Crystal, Symmetry, Case, Functional, Remark, Result
Al₃Au₂Hf₃Rh(10-10) slab, P-62m, 11.5 Å thick film, MS-B86bl, -, density of states N(E) averaged over approximately E_F ± 0.2 eV 0.492 states/eV per atom
AlGa₂Hf₂(100) slab, Fdd2, 9.3 Å thick film, HSE, doubtful: it includes the strain energy of another functional's geometry, surface energy σ 1.77 J/m²
scheelite-type barium tungsten oxide, -, "magnesium substitutional on tungsten, doped with 25% magnesium", HISS, -, total magnetization of the cell 4 μ_B
ordered Ba₂SeI₀.₅Br₀.₅, P2/m, "tellurium substitutional on selenium (site 2 of 2), site fraction 1/8", GGA-PBEsol, -, substitution energy 0.75 eV
Sc2HfIr9, P4/mmm, -, GGA-PBEsol, -, density of states N(E) averaged over approximately E_F ± 0.4 eV 0.881 states/eV per atom
FePdPtV, I-4m2, -, PBEsol+DMFT, -, largest local d moment surviving at long times in the paramagnet 2.171 μ_B; maximum equal-time d-shell moment 2.562 μ_B
Mo₂RhTa₃, P4/mmm, -, GGA-PBEsol, -, atomic volume 16.2 Å3/atom
Pt₂SSe₅V, Cm, -, r2SCAN+D3(BJ), -, net magnetization 0.11 μB/atom
hafnium diantimonide, I4/mcm, "tantalum substitutional on hafnium, site fraction 1/8", GAM, doubtful: it includes the strain energy of another functional's geometry, substitution energy 0.87 eV
SrCa2Au3, P4/mmm, "(110) surface, 5.1 Å film", HSE, doubtful: it includes the strain energy of another functional's geometry, surface energy σ 0.54 J/m²
RbScTe₂(11-20) slab, P6₃/mmc, 4.3 Å thick film, GGA-PBEsol, -, E_vac − E_VBM 4.89 eV
ordered Mg₀.₅Zn₀.₅Pb₃S₃Se, Imm2, -, TM, doubtful: it includes the strain energy of another functional's geometry, enthalpy of formation -0.61 eV atom⁻¹